Calculated properties

Task: estimate the r²SCAN result for ScMnSi (space group P4/nmm).
Answer: mean atomic volume 16.1 Å³/atom

Task: estimate the HSE06 result for rhombohedral In4Al2P3Sb2As (space group R3).
Answer: mean atomic volume 27.0 Å³/atom

Q: What does GFN1-xTB (tight binding) give for hexagonal Ru9Pt (space group P-6m2) (at 10 GPa)?
A: The mean atomic volume is 13.9 Å³/atom.

Q: What does PET-OMat-S (machine-learned potential) give for trigonal Sr6SbP5 (space group P31m)?
A: The mean atomic volume is 30.2 Å³/atom.